First-principles data

1. H at an interstitial site in amorphous InGaZnO4 formed by cooling at 270 K/ps, charge -1, hydroxyl O bonded to In at 2.12, 2.30 and 2.41 Å, next O at 1.55 Å from H: r2SCAN meta-GGA (remark: a learned potential made the glass; this method's wavenumbers just missed their lab check) harmonic O–H stretch wavenumber 2615 cm^-1, O–H bond distance 1.022 Å, Bader charge on H 0.63 e